Task: estimate the HSE06 ΔSCF on r²SCAN+rVV10 geometries result for an F atom (bonded to C; F-C 1.35 Å; one of 5 alike) of intact adsorbed hexafluorobutadiene on bare amorphous InGaZnO$_{4}$ substrate (surface coverage 0.86 nm⁻²) (remark: its lab check passed, but had no case like this; one small patch, and a learned potential made the glass; a bond of the surface opens).
Answer: BE(F 1s) relative to E$_{vac}$ of the surface prior to adsorption (single-line experimental calibration) 692.51 eV

Q: What does DD-PBE0 on HSE06 geometries give for P$_{\mathrm{O}}$ in monoclinic Ga$_{2}$O$_{3}$ (charge +2, spin 1/2, on the O site with 3 Ga at a mean 1.91 Å, about C1 symmetry, nucleus: O with 3 Ga at 1.84 to 1.99 Å, 2.87 Å from the atom with the most spin) (remark: this charge is never the stable one)?
A: The ¹⁷O A$_{iso}$ is -33.0 MHz, the uniaxial hyperfine constant b of the oxygen-17 nucleus (A∥ = a + 2b) is -9.16 MHz, the ¹⁷O C$_{Q}$ is 5.43 MHz and the net spin within the atom's Voronoi cell is 0.058 electrons.

Q: What does DFT-LDA give for SrTiO$_{3}$ perovskite (epitaxial (001) film, -3% in-plane biaxial strain, I4cm symmetry, axes a$_{pc}$ ≤ b$_{pc}$) (remark: the same calculation in PBEsol on the r2SCAN+rVV10 structure missed its lab check)?
A: The optical dielectric constant ε$_{opt}$ (E ∥ a) is 6.26, the ε^∞_bb is 6.26 and the high-frequency dielectric constant along c is 5.72.

Task: estimate the PBEsol ΔSCF on HSE06 geometries result for a C atom (bonded to 4 Si at 1.75 to 1.93 Å; 1.7 Å from the defect's centre; 2.3 Å into the 4H-SiC from the interface) at a Si dangling bond (backed by three C) (charge +1; 1.1 Å into the 4H-SiC from the interface) in a stack of SiO$_{2}$ on a 4H-SiC(11-20) substrate (remark: atoms' shifts narrowly missed their lab check; one small model of the interface).
Answer: C 1s CLS vs. the same atom with the defect absent 1.06 eV, C 1s chemical shift due to initial-state effects, relative to the same atom in the defect-free system 1.18 eV and final-state (screening) contribution to the C 1s binding energy shift relative to the same atom in the defect-free structure -0.12 eV